r²SCAN+SOC gives La3Pt3InGa2 (Amm2, No. 38) a mean atomic volume of 22.4 A^3/atom.